DFT results

formula & symmetry & functional & calculated E$_{g}$^dir [eV] & calculated E$_{g}$ (with SOC) [eV] \\
\hline
SnLa$_{2}$O & P3$_{1}$21, trigonal & HSE06 hybrid DFT & 0.16 & 0.00 \\